Simulation summary

transition-state theory on rev-vdW-DF2//r2SCAN+rVV10 gives the reaction O-Y(C5H5)2* + H2O → O-Y(C5H5)(OH)* + CpH (co-reactant's ligand exchange; following O-H* + YCp3 → O-Y(C5H5)2* + CpH; the grafted Y is bonded to one O and one OH of the surface) on hydroxylated bixbyite Y2O3(111) with 3.1 bridging OH/nm² (1.94 nm² slab cell) (remark: r2SCAN+rVV10 missed its lab check on barriers; the barrier may be largely the molecule's release from another site) a log10 of the rate constant of crossing the barrier in s⁻¹ (from the adsorbed state, 400 °C) of 5.9. DFT-r2SCAN gives an As vacancy near the interface of pseudomorphic Al0.25Ga0.75As on GaAs(001) (d_int = 2.1 Å in Al0.25Ga0.75As (interface #1), 1NN shell: 1 Al, 3 Ga) (remark: one site in one model; not converged with the cell's size; the same calculation in HSE06 missed its lab check) a transition level above valence band of GaAs (+1/-1) of 0.41 eV and a transition level above valence band of GaAs (-1/-3) of 0.84 eV. r2SCAN ΔSCF on HSE06 geometries predicts that a Si atom (bonded to 4 N at 1.68 to 1.79 Å; 2.3 Å from the defect's centre; 1.0 Å into the amorphous Si3N4 from the interface) at interstitial H (charge +1; 0.4 Å into the Si from the interface) in a stack of Si3N4 on Si(001) (remark: atoms' shifts narrowly missed their lab check; one small model of the interface; the frozen core made Si's shifts 12% too large in test molecules) has a core-level Si 2p binding-energy shift (relative to the same atom without the defect) of 0.79 eV. TASK on r2SCAN geometries gives P-4m2 Si3Ge with 3.8×10²⁰ As atoms/cm³ occupying 1.04% of the Si positions (chemically ordered alloy, neutral supercell dopants, site coordinated by 2 Si + 2 Ge, host r2SCAN lattice constants, mm2 site symmetry, SOC neglected) (remark: the same calculation in HSE06 missed its lab check; another form is close in energy, and other methods may prefer it; the sampled k-points may miss some valleys) an optical effective mass (undoped host with as many electrons in jellium) of 0.431 m_e and a unscreened plasma energy (undoped host with as many electrons in jellium) of 1.10 eV. rev-vdW-DF2 gives Al(C2H5)(acac) adsorbed on the Al/Ru-terminated (110) surface of RuAl (acac: acetylacetonate) a shortest bond from adsorbate Al to surface Ru of 2.50 Å, a shortest bond from adsorbate Al to surface Al of 2.78 Å, a shortest bond from adsorbate C to surface Ru of 2.19 Å, a shortest bond from adsorbate H to surface Ru of 1.84 Å, a shortest bond from adsorbate C to surface Al of 2.52 Å and a shortest bond from adsorbate O to surface Al of 1.94 Å. HISS gives the Cr_i-B_Si complex in diamond cubic Si (spin state with total moment 4 μB for defect charge +1 and 5 μB for defect charge 0) a mass-weighted displacement ΔQ between the charge states (+1/0) of 0.69 amu^½ Å and a largest displacement of an atom between the charge states (+1/0) of 0.04 Å. transition-state theory on r2SCAN+rVV10 with RPBE's prefactor gives a single Pt adatom at a type-A step edge (square microfacet) of Ni(111) (remark: this method missed its lab check on barriers; the prefactor is assumed, and may be tenfold off) a rate per path of descending the step by exchange (25 °C) of 4e+10 s⁻¹. DFT-r2SCAN gives an O atom (bonded to 1 In, 1 Ga and 2 Zn; 2.88 Å from the defect) at an O vacancy holding one H (charge -1; as H on metal; the missing O was bonded to 1 In, 1 Ga and 1 Zn; nearest metals Zn at 2.2 Å, Ga at 2.2 Å, In at 2.5 Å, Ga at 2.8 Å and Zn at 3.1 Å) in amorphous mixed oxide of indium, gallium and zinc in the atomic proportions 1:4:1 (remark: not checked against measurements; a learned potential made the glass; it may ionize in a larger cell; metals trap two of the electrons, and in HSE06 such forms are almost never as stable as charge +1; without the cell's charged background, about 0.2 eV higher per unit of positive charge; with the core hole its sign may differ) an initial-state O 1s binding-energy shift (relative to its element's mean in the defect-free film) of -0.02 eV and an initial-state O 1s binding-energy shift (relative to the same atom without the defect) of 0.00 eV.